Simulation summary

crystal & case & functional & remark & result \\
\hline
GeF$_{3}$-H oxidation at the Ge-H bond (oxidant: AcOOH, solvent: water) & 3 further explicit waters, etchant at 1 mol/L, multistep oxidation & ωB97M-V/C-PCM//B3LYP-D4 & this method missed its lab check & Gibbs energy change ΔG for forming the prereaction complex from the separated reactants at 25 °C 53.6 kJ/mol; free energy of intermediate 1 (adduct) at 25 °C with respect to the separated reactants 10.6 kJ/mol; free energy of the second transition state (formation of the Ge–O bond) relative to the isolated reactants at 25 °C 29.1 kJ/mol; ΔG(IM2) relative to isolated reactants (adduct, T = 25 °C) 19.8 kJ/mol; ΔG of the product complex vs. separated reactants (25 °C) -387.2 kJ/mol \\
the aqueous cleavage of the Si-Si bond of SiH(GeH3)2-SiH3 (a cluster model of SiGe) by HF & 3 further explicit waters, etchant at 1 mol/L, direct path with no adduct & LC-ωPBE-D3(BJ)/SMD//B3LYP-D4 & this method missed its lab check & Gibbs energy change ΔG for forming the prereaction complex from the separated reactants at 25 °C 28.4 kJ/mol; Gibbs free energy of the transition state (Si–F formation, Si–Si cleavage and 3 H transfers) relative to the separated reactants at 25 °C 132.6 kJ/mol; ΔG of the product complex vs. separated reactants (25 °C) -28.1 kJ/mol \\